Sr3WO6 (P2_1/c) was studied in r²SCAN+rVV10, where its mass per unit volume equals 6.17 g/cm^3, its signed distance to the hull of all other phases (positive above) equals 12 meV atom⁻¹ and its crystal binding energy relative to isolated atoms equals 6.17 eV per atom.
Within r²SCAN, Y2AlGe3 (Pnma) is found to have a shear modulus of 45 GPa and an elastic modulus (E) of 113 GPa.
Within r²SCAN, a Ge_i center in CaF2-type CoSi2 (remark: with one Co atom pushed out of its site, with the framework broken) is found to have an interstitial germanium binding energy of -2.09 eV.
Tm2GeTe (R-3m) was studied in r²SCAN, where its formation enthalpy equals -1.36 eV per atom.
Cu2ZnSiTeS3 (P1) was studied in HSE06+D3, where its net magnetization equals 0.00 μ_B/atom.
Within PBEsol, Sc4InN3 (P6_3/mmc) is found to have a formation enthalpy of -1.71 eV per atom.
ZrIrGe (Pnma) was studied in r²SCAN, where its B0 equals 200 GPa.
Within r²SCAN, HfMoC2 (R-3m) is found to have a formation enthalpy of -0.52 eV per atom.
Within r²SCAN+rVV10, BeAl2SiN4 (Pc) is found to have a shear modulus of 151 GPa and an elastic modulus (E) of 370 GPa.
pyrochlore Er2Ge2O7 was studied in HSE06 (remark: 4f moments left out), where its net magnetization equals 0.00 μ_B/atom.
Within HSE06, La3NbO7 (Cmcm) is found to have a net magnetization of 0.00 μ_B/atom.
Mg31TlGe16 (I-43m) was studied in r²SCAN, where its net magnetization equals 0.00 μ_B/atom.
Within HSE06, Y2(CN2)3 (R-3c) is found to have a formation enthalpy of -0.84 eV per atom.
Mg3TeO6 (R-3) was studied in DD-RSH-CAM with spin-orbit coupling, where its calculated lowest direct band-to-band transition energy minus band gap in DD-RSH-CAM equals 0.19 eV.
CsBiTe2 (R-3m) was studied in r²SCAN, where its formation enthalpy equals -0.74 eV per atom.
Within HSE06, Ca4NF5 (Immm) is found to have a calculated smallest direct band-gap energy Eg,dir of 3.58 eV, a mass per unit volume of 2.96 g/cm^3 and a signed distance to the hull of all other phases (positive above) of 32 meV atom⁻¹.
Within r²SCAN+rVV10, the (11-1) surface of CsEuAsTe3 (P21/c) is found to have an E_surf of 0.32 J m-2.
Within r²SCAN, FeCo7 (P-6m2) is found to have a formation enthalpy of 0.05 eV per atom.
Within r²SCAN, C15 YRh2 (remark: −1.98 eV and −2.62 eV on other faces) is found to have an Ead of O using r²SCAN of -2.30 eV.
Mo16Ru48O (P3m1) (without spin polarization) was studied in r²SCAN, where its V/N equals 13.9 Å³ per atom.
Within r²SCAN, the (11-20) Hf2CoAl3 surface (P6_3/mmc) is found to have an E_surf of 1.99 J m-2.
Within r²SCAN+rVV10, the (11-20) surface of Cs3K (P63/mmc) is found to have an E_surf of 0.11 J m-2.
Within r²SCAN, the (10-11) Sc3MoO6 surface (R-3) (remark: may be polar) is found to have an E_surf of 1.61 J m-2.
Within r²SCAN, YAlSe3 (P2_1/c) is found to have a B0 of 44 GPa.